First-principles data

Within r2SCAN+D4, Ge2As2Te (Cmc2_1, No. 36) is found to have a V/N of 26.2 Å3/atom. Within r2SCAN with independent particles and r2SCAN's gap, at long wavelengths, SrPtH4 (P4/mmm) is found to have an IPA birefringence Δn(0) in the static limit of 1.410 and an independent-particle refractive index in the long-wavelength limit of 2.85. PbCl2-type CaCl2 was studied in r2SCAN, harmonic, where its softest optical mode frequency at the Γ point (r2SCAN, negative for an unstable mode) equals 36 cm⁻¹, its highest optical phonon frequency at the Gamma point calculated with r2SCAN without LO/TO splitting equals 254 cm⁻¹, its min. cell-doubling phonon freq. (r2SCAN, imaginary as negative) equals 28 cm⁻¹, its phonon ω_min (r2SCAN, negative if imaginary, else 0) equals 0 cm⁻¹, its max. phonon freq. (r2SCAN) equals 294 cm⁻¹ and its r2SCAN phonon frequency averaged over all modes equals 157 cm⁻¹. Within r2SCAN+rVV10, lutetium iridium silicide (Lu2IrSi3) (P6/mmm, No. 191) is found to have a crystal density of 9.62 g cm⁻³, a decomposition energy ΔE_d (compound minus competing phases) of 17 meV per atom, a cohesion energy of 6.14 eV atom⁻¹ and a D(E_F) of 0.31 per eV per atom. Within the Wannier-Mott model (on r2SCAN's masses and permittivity), sodium calcium antimonide (NaCaSb) (Pnma, No. 62) is found to have an effective Bohr radius of the Mott-Wannier exciton of 21.8 angstrom and a Wannier-Mott exciton binding energy of 0.039 eV. Within r²SCAN, BaAuPb3 (C2/m) is found to have a ΔE_f of -0.44 eV atom⁻¹. Within r2SCAN+rVV10, magnesium zinc selenide (MgZnSe2) (P-4m2, No. 115) is found to have a net magnetic moment μ of 0.00 μB/atom. scandium tantalum phosphide (ScTaP2) (P6_3/mmc, No. 194) was studied in r²SCAN, where its net magnetic moment μ equals 0.00 μB/atom. Within r²SCAN, ZnCd2TeO6 (P2_1/c, No. 14) is found to have an electron band mass of 0.23 mₑ. PtI2 (P21/c) (temperature: 300, carriers: electrons, doping: 19) was studied in r²SCAN, where its deformation potential Ξ of the conduction band equals 1.6 eV and its clamped-ion permittivity ε_∞ used for AMSET transport calculations equals 7.8. chromium niobium nitride (Cr4NbN5) (P-6m2, No. 187) was studied in r2SCAN, averaged at 300 K, where its average effective mass of holes equals 0.55 mₑ. NaSnSb (P63mc) was studied in optB88-vdW, where its net magnetic moment μ equals 0.00 μB/atom.